Calculated properties

We ran DFT (r2SCAN) on Mn6Bi3Se2S (C2/m) (remark: not the ground state) and found that its E_form is -0.41 eV atom⁻¹.